{"formula": "pristine Ru(0001)", "case": "Cl atom (in Cl2Si; bonded to Si, and to Ru of the surface) of reacted Si2Cl6 (split into ClSi (on Ru), 3 × Cl (on Ru) and Cl2Si (on Ru)), surface coverage 0.99 nm⁻²", "xc": "RPBE ΔSCF on r2SCAN+rVV10 geometries", "remark": "not checked against measurements; other products may be lower", "Cl 2p3/2 core-electron binding energy shift (ΔCEBE) relative to Cl bound to Si in an isolated Si2Cl6 molecule once the adsorbate-free substrate's work function is added [eV]": -2.40}
{"formula": "amorphous Al2O3 with 7.2 OH per nm²", "case": "Cl atom (in Cl3Hf; bonded to Hf; Cl-Hf 2.36 Å) of the adsorbed product of the step O-H* + HfCl4 → O-HfCl3* + HCl, coverage 0.90 per nm²", "xc": "HSE06 ΔSCF on r2SCAN+rVV10 geometries", "remark": "not checked against measurements; one small patch, and a learned potential made the glass; the surface is metastable, as it has a lower form; the product may have lower forms", "Cl 2p3/2 binding energy shift relative to Cl bonded to Hf in gas-phase HfCl4 [eV]": -2.84}
{"formula": "bare RuAl (110) substrate", "case": "Cl atom (bonded to Si; one of 2 alike) of intact adsorbed SiCl4, surface coverage 1.00 nm⁻²", "xc": "PBEsol ΔSCF on r2SCAN+rVV10 geometries", "remark": "not checked against measurements; at best metastable, as a reacted form is lower; a charge-transfer final state, so the main line may lie higher", "Cl 2p3/2 core-electron binding energy shift (ΔCEBE) relative to Cl bound to Si in an isolated SiCl4 molecule once the adsorbate-free substrate's work function is added [eV]": -1.26}
{"formula": "H/Si(100)-(2×1) (1 ML, one H per dimer atom)", "case": "Cl atom (bonded to Si of the surface) of reacted SOCl2 (split into ClOS (on Si) and Cl (on Si)), surface coverage 0.85 nm⁻²", "xc": "PBEsol ΔSCF on r2SCAN+rVV10 geometries", "remark": "not checked against measurements; other products may be lower", "Cl 2p3/2 binding energy shift relative to Cl bonded to S in gas-phase SOCl2 [eV]": -2.47}
{"formula": "hydroxylated α-cristobalite SiO2(101) (single silanols, 4.9 OH/nm²)", "case": "Cl atom (in Cl2H2MoO2; bonded to Mo) of the adsorbed product of the step O-MoCl3(OH)* + H2O → O-MoCl2(OH)2* + HCl (earlier: MoCl5 binds at O-H and loses Cl as HCl, then H2O replaces the grafted group's Cl with OH, releasing HCl), surface coverage 0.61 nm⁻²", "xc": "r2SCAN ΔSCF on r2SCAN+rVV10 geometries", "remark": "not checked against measurements; the product may have lower forms", "Cl 2p3/2 binding energy shift relative to Cl bonded to H in gas-phase HCl [eV]": -2.20, "Cl 2p3/2 CLS in the initial-state approximation, relative to Cl bonded to H in isolated HCl molecules [eV]": 0.14, "final-state term of ΔBE(Cl 2p3/2) vs. gas-phase HCl (reference Cl bonded to H) [eV]": -2.34}
{"formula": "hydroxylated (-111) face of monoclinic-phase HfO2 bearing 2.3 terminal and 2.3 bridging OH groups per square nanometer", "case": "Cl atom (bonded to Si; accepting an H bond from O) of intact adsorbed SiCl4, surface coverage 0.76 nm⁻²", "xc": "r2SCAN ΔSCF on r2SCAN+rVV10 geometries", "remark": "not checked against measurements; at best metastable, as a reacted form is lower", "Cl 2p3/2 binding energy shift relative to Cl bonded to Si in gas-phase SiCl4 [eV]": -2.51, "Cl 2p3/2 CLS in the initial-state approximation, relative to Cl bonded to Si in isolated SiCl4 molecules [eV]": -1.25, "final-state term of ΔBE(Cl 2p3/2) vs. gas-phase SiCl4 (reference Cl bonded to Si) [eV]": -1.26}
{"formula": "(0001) surface of β-Si3N4 with NH2 and NH coverages of 6.0 and 6.0 nm⁻²", "case": "Cl atom (bonded to Ge; Cl-Ge 2.37 Å; one of 2 alike) of intact adsorbed GeCl4, surface coverage 0.67 nm⁻²", "xc": "HSE06 ΔSCF on r2SCAN+rVV10 geometries", "remark": "not checked against measurements; a bond of the surface opens", "Cl 2p3/2 binding energy shift relative to Cl bonded to Ge in gas-phase GeCl4 [eV]": -5.00}
{"formula": "am-InGaZnO4 with a surface OH concentration of 6.9 per nm²", "case": "Cl atom (bonded to Ti, and to In of the surface) of intact adsorbed TiCl4, surface coverage 0.86 nm⁻²", "xc": "HSE06 ΔSCF on r2SCAN+rVV10 geometries", "remark": "not checked against measurements; one small patch, and a learned potential made the glass; the surface is metastable, as it has a lower form; a bond of the surface opens", "Cl 2p3/2 binding energy shift relative to Cl bonded to Ti in gas-phase TiCl4 [eV]": -2.03}